Calculated properties

Task: estimate the rev-vdW-DF2 with HSE06 band edges result for Al$_\text{i}$ in paratellurite (TeO$_{2}$) (Δμ$_{i}$ = 0 for all elements, relative to the elemental phases) (remark: a lower state may be missing; not checked against measurements).
Answer: defect formation energy at mid-gap -2.71 eV and stable charge state q at midgap E$_{F}$ 3 e

Q: What does hybrid DFT (HSE06) give for Br$_\text{Si}$ in FeSi-type RuSi (Δμ$_{i}$ = 0 for all elements, relative to the elemental phases) (remark: an unsure finite-size correction; not checked against measurements)?
A: The defect formation energy at mid-gap is 5.73 eV, the stable charge state q at midgap E$_{F}$ is 1 e, the defect formation energy ΔH$_{D}$,q (q = +1, E$_{F}$ = E$_{V}$) is 5.35 eV and the defect formation energy ΔH$_{D}$,q (q = 0, E$_{F}$ = E$_{V}$) is 5.79 eV.

Task: estimate the r2SCAN with HSE06 band edges result for Li$_\text{In}$ in cubic In$_{2}$O$_{3}$ (24d Wyckoff site, 6-fold oxygen coordination, average distance 2.19 Å, chemical potentials equal to those of the pure elements) (remark: not checked against measurements).
Answer: defect formation energy at mid-gap 3.65 eV and stable charge state q at midgap E$_{F}$ 0.00 e

Task: estimate the rev-vdW-DF2 with HSE06 band edges result for Mo$_\text{Ta}$ in B-Ta$_{2}$O$_{5}$ (Δμ$_{i}$ = 0 for all elements, relative to the elemental phases) (remark: not checked against measurements).
Answer: defect formation energy at mid-gap 2.97 eV and stable charge state q at midgap E$_{F}$ 1 e

Task: estimate the hybrid DFT (HSE06) result for Cl$_\text{O}$ in monoclinic ZrO$_{2}$ (4e Wyckoff site, 3 Zr + 1 O neighbours, mean distance 2.21 Å, chemical potentials set to the elemental phases) (remark: a lower state may be missing; not checked against measurements).
Answer: defect formation energy at mid-gap 3.29 eV, stable charge state q at midgap E$_{F}$ 1 e and defect formation energy ΔH$_{D}$,q (q = +1, E$_{F}$ = E$_{V}$) 0.65 eV

Q: What does hybrid DFT (HSE06) give for B$_\text{Ti}$ in rhombohedral BaTiO$_{3}$ (Δμ$_{i}$ = 0 for all elements, relative to the elemental phases) (remark: a hybrid suits this metal reservoir poorly; not checked against measurements)?
A: The defect formation energy at mid-gap is 4.31 eV, the stable charge state q at midgap E$_{F}$ is -1 e and the defect formation energy ΔH$_{D}$,q (q = -1, E$_{F}$ = E$_{V}$) is 6.45 eV.

Q: What does hybrid DFT (HSE06) give for Nb$_\text{In}$ in zinc-blende InP (No. 216) (Δμ$_{i}$ = 0 for all elements, relative to the elemental phases) (remark: a hybrid suits this metal reservoir poorly; not checked against measurements)?
A: The defect formation energy at mid-gap is 0.89 eV, the stable charge state q at midgap E$_{F}$ is 0.00 e, the defect formation energy ΔH$_{D}$,q (q = +2, E$_{F}$ = E$_{V}$) is 0.09 eV, the defect formation energy ΔH$_{D}$,q (q = +1, E$_{F}$ = E$_{V}$) is 0.29 eV and the defect formation energy ΔH$_{D}$,q (q = 0, E$_{F}$ = E$_{V}$) is 0.89 eV.

Q: What does hybrid DFT (HSE06) give for I$_\text{C}$ in 3C-SiC (Δμ$_{i}$ = 0 for all elements, relative to the elemental phases) (remark: not checked against measurements)?
A: The defect formation energy at mid-gap is 7.61 eV, the stable charge state q at midgap E$_{F}$ is 3 e, the defect formation energy ΔH$_{D}$,q (q = +3, E$_{F}$ = E$_{V}$) is 4.27 eV, the defect formation energy ΔH$_{D}$,q (q = +2, E$_{F}$ = E$_{V}$) is 5.64 eV and the defect formation energy ΔH$_{D}$,q (q = +1, E$_{F}$ = E$_{V}$) is 7.37 eV.

Q: What does rev-vdW-DF2 with HSE06 band edges give for Fe$_\text{Ta}$ in orthorhombic Ta$_{3}$N$_{5}$ (Wyckoff 4c, CN = 6 (N), d$_{avg}$ = 2.08 Å, μ$_{i}$ = μ$_{i}$(elemental phase)) (remark: not checked against measurements)?
A: The defect formation energy at mid-gap is 5.58 eV and the stable charge state q at midgap E$_{F}$ is -1 e.

Q: What does rev-vdW-DF2 with HSE06 band edges give for Cr$_\text{i}$ in 3R-MoS$_{2}$ (Δμ$_{i}$ = 0 for all elements, relative to the elemental phases) (remark: a lower state may be missing; not checked against measurements)?
A: The defect formation energy at mid-gap is 1.45 eV and the stable charge state q at midgap E$_{F}$ is 1 e.

Q: What does hybrid DFT (HSE06) give for Ce$_\text{In}$ in wurtzite InN (No. 186) (Δμ$_{i}$ = 0 for all elements, relative to the elemental phases) (remark: an unsure finite-size correction; a hybrid suits this metal reservoir poorly; not checked against measurements)?
A: The defect formation energy at mid-gap is -4.48 eV, the stable charge state q at midgap E$_{F}$ is 1 e and the defect formation energy ΔH$_{D}$,q (q = +1, E$_{F}$ = E$_{V}$) is -4.82 eV.

Task: estimate the r2SCAN with HSE06 band edges result for Al$_\text{i}$ in HfO$_{2}$ (No. 29) (Δμ$_{i}$ = 0 for all elements, relative to the elemental phases) (remark: a lower state may be missing; not checked against measurements).
Answer: defect formation energy at mid-gap 0.69 eV and stable charge state q at midgap E$_{F}$ 3 e

Task: estimate the hybrid DFT (HSE06) result for Cl$_\text{As}$ in ordered In$_{0.75}$Al$_{0.25}$As (No. 215) (atomically ordered alloy, each species in equilibrium with its pure elemental phase) (remark: not checked against measurements).
Answer: defect formation energy at mid-gap -0.23 eV, stable charge state q at midgap E$_{F}$ 2 e, defect formation energy ΔH$_{D}$,q (q = +2, E$_{F}$ = E$_{V}$) -1.26 eV and defect formation energy ΔH$_{D}$,q (q = 0, E$_{F}$ = E$_{V}$) 0.65 eV

Task: estimate the hybrid DFT (HSE06) result for Mg$_\text{Ge}$ in zinc-blende Ge$_{0.5}$Si$_{0.5}$ (Δμ$_{i}$ = 0 for all elements, relative to the elemental phases) (remark: not checked against measurements).
Answer: defect formation energy at mid-gap 2.58 eV, stable charge state q at midgap E$_{F}$ -1 e, defect formation energy ΔH$_{D}$,q (q = 0, E$_{F}$ = E$_{V}$) 2.67 eV, defect formation energy ΔH$_{D}$,q (q = -1, E$_{F}$ = E$_{V}$) 3.12 eV and defect formation energy ΔH$_{D}$,q (q = -2, E$_{F}$ = E$_{V}$) 3.78 eV

Q: What does hybrid DFT (HSE06) give for Mo on Al's site in AlSb (F-43m) (with the pure elements as reservoirs) (remark: a hybrid suits this metal reservoir poorly; not checked against measurements)?
A: The defect formation energy at mid-gap is 3.21 eV, the stable charge state q at midgap E$_{F}$ is 0.00 e, the defect formation energy ΔH$_{D}$,q (q = +1, E$_{F}$ = E$_{V}$) is 2.60 eV, the defect formation energy ΔH$_{D}$,q (q = 0, E$_{F}$ = E$_{V}$) is 3.21 eV, the defect formation energy ΔH$_{D}$,q (q = -1, E$_{F}$ = E$_{V}$) is 4.31 eV and the defect formation energy ΔH$_{D}$,q (q = -2, E$_{F}$ = E$_{V}$) is 5.80 eV.

Q: What does r2SCAN with HSE06 band edges give for B on Se's site in zinc-blende ZnSe (F-43m) (with the pure elements as reservoirs) (remark: not checked against measurements)?
A: The defect formation energy at mid-gap is 5.77 eV and the stable charge state q at midgap E$_{F}$ is -1 e.

Q: What does hybrid DFT (HSE06) give for C$_\text{i}$ in ordered In$_{0.125}$Al$_{0.875}$N (No. 8) (atomically ordered alloy, each species in equilibrium with its pure elemental phase) (remark: a lower state may be missing; not checked against measurements)?
A: The defect formation energy at mid-gap is 5.09 eV, the stable charge state q at midgap E$_{F}$ is 1 e, the defect formation energy ΔH$_{D}$,q (q = +4, E$_{F}$ = E$_{V}$) is -0.31 eV, the defect formation energy ΔH$_{D}$,q (q = +2, E$_{F}$ = E$_{V}$) is 0.82 eV, the defect formation energy ΔH$_{D}$,q (q = +1, E$_{F}$ = E$_{V}$) is 2.82 eV and the defect formation energy ΔH$_{D}$,q (q = 0, E$_{F}$ = E$_{V}$) is 5.57 eV.

Q: What does r2SCAN+rVV10 with HSE06 band edges give for Fe$_\text{i}$ in GeAsSe (No. 52) (Δμ$_{i}$ = 0 for all elements, relative to the elemental phases) (remark: a lower state may be missing; not checked against measurements)?
A: The defect formation energy at mid-gap is 1.29 eV and the stable charge state q at midgap E$_{F}$ is 1 e.

Task: estimate the r2SCAN with HSE06 band edges result for As$_\text{i}$ in alpha-Al$_{2}$O$_{3}$ (Δμ$_{i}$ = 0 for all elements, relative to the elemental phases) (remark: a lower state may be missing; an unsure finite-size correction; not checked against measurements).
Answer: defect formation energy at mid-gap 10.03 eV and stable charge state q at midgap E$_{F}$ 3 e

Q: What does hybrid DFT (HSE06) give for In$_\text{Nb}$ in ferroelectric LiNbO$_{3}$ (No. 161) (Δμ$_{i}$ = 0 for all elements, relative to the elemental phases) (remark: a hybrid suits this metal reservoir poorly; not checked against measurements)?
A: The defect formation energy at mid-gap is 6.19 eV, the stable charge state q at midgap E$_{F}$ is -2 e, the defect formation energy ΔH$_{D}$,q (q = +4, E$_{F}$ = E$_{V}$) is 3.97 eV, the defect formation energy ΔH$_{D}$,q (q = +3, E$_{F}$ = E$_{V}$) is 4.78 eV, the defect formation energy ΔH$_{D}$,q (q = +2, E$_{F}$ = E$_{V}$) is 5.92 eV and the defect formation energy ΔH$_{D}$,q (q = +1, E$_{F}$ = E$_{V}$) is 7.23 eV.

Q: What does rev-vdW-DF2 with HSE06 band edges give for Sn$_\text{As}$ in cubic BAs (Δμ$_{i}$ = 0 for all elements, relative to the elemental phases) (remark: not checked against measurements)?
A: The defect formation energy at mid-gap is 1.92 eV and the stable charge state q at midgap E$_{F}$ is -1 e.

Q: What does hybrid DFT (HSE06) give for F$_\text{S}$ in ordered GeSe$_{0.75}$S$_{0.25}$ (No. 2) (atomically ordered alloy, each species in equilibrium with its pure elemental phase) (remark: not checked against measurements)?
A: The defect formation energy at mid-gap is -1.41 eV, the stable charge state q at midgap E$_{F}$ is 1 e, the defect formation energy ΔH$_{D}$,q (q = +1, E$_{F}$ = E$_{V}$) is -2.15 eV and the defect formation energy ΔH$_{D}$,q (q = -1, E$_{F}$ = E$_{V}$) is -0.11 eV.

Q: What does r2SCAN with HSE06 band edges give for Mg$_\text{Ti}$ in anatase TiO$_{2}$ (Δμ$_{i}$ = 0 for all elements, relative to the elemental phases) (remark: not checked against measurements)?
A: The defect formation energy at mid-gap is 4.50 eV and the stable charge state q at midgap E$_{F}$ is -2 e.

Task: estimate the r2SCAN+rVV10 with HSE06 band edges result for P$_\text{i}$ in zinc-blende InSb (No. 216) (Δμ$_{i}$ = 0 for all elements, relative to the elemental phases) (remark: an unsure finite-size correction; a lower state may be missing; not checked against measurements).
Answer: defect formation energy at mid-gap 2.03 eV and stable charge state q at midgap E$_{F}$ 1 e